Computed values

[DFT (LDA)] SrMg2Rh2 (space group I4/mmm), neutral Rh vacancy, 25-atom cell, from the pure elements (remark: doubtful: it includes the strain energy of another functional's geometry): formation energy = 0.5 eV